Within r²SCAN+rVV10 with HSE06 band edges, the As_Se defect in AlCuP₂Se₆ in #146 (9b site (0.03, 0.65, 0.98)) is found to have a (+/0) thermodynamic transition level above the valence band edge of 0.51 eV, a (+/0) thermodynamic transition level below the conduction band edge of 1.76 eV, a (0/−) thermodynamic transition level above the valence band edge of 1.19 eV and a (0/−) thermodynamic transition level below the conduction band edge of 1.07 eV.